The Se–vacancy pair in Si (net charge 0, S = 1 spin state, roughly trigonal (C_3v)) was studied in HSE (remark: the ground state is unsure), where its total spin population on the Se atoms equals 0.02 electrons and its total spin population on the Si atoms equals 1.98 electrons.